First-principles data

Within GGA-PBEsol, disorder due to antisite defects in trinickel aluminide (Ni3Al) (#221) (degree of long-range order 0.74 on a scale from 0 (random) to 1 (ordered), ferromagnetic initial guess) is found to have a typical distance from Al to the nearest Al of 2.65 Å, a typical distance from Al to the nearest Ni of 2.42 Å and a typical distance from Ni to the nearest Ni of 2.45 Å.